Calculations on TaNb₃Co₈Al₄ intermetallic [Pm3̄m] with LAK (remark: doubtful: it includes the strain energy of another functional's geometry) yield an energy of mixing from NbCo2Al and TaCo2Al in the Fm-3m structure of -0.121 meV/atom. With LAK, we obtain for Ta₃NbCo₈Al₄ intermetallic [Pm3̄m] (remark: doubtful: it includes the strain energy of another functional's geometry) an energy of mixing from NbCo2Al and TaCo2Al in the Fm-3m structure of -0.201 meV/atom.